Calculated properties

Q: What does r2SCAN+D3(BJ) give for Te4As3PSe2 (space group No. 8) (remark: doubtful)?
A: The direction-averaged hole mass mh (harmonic mean) is 0.251 m0.